CuNa₂P (space group #63), (110) surface / r2SCAN meta-GGA / surface energy: 0.53 J/m²